First-principles data

ordered Hf₂.₅Ti₁.₅Mo₃ (space group Pm) | HSE06 (remark: doubtful: it includes the strain energy of another functional's geometry) | energy of mixing from Ti4Mo3 and Hf4Mo3 in the R-3m structure: 11.44 meV/atom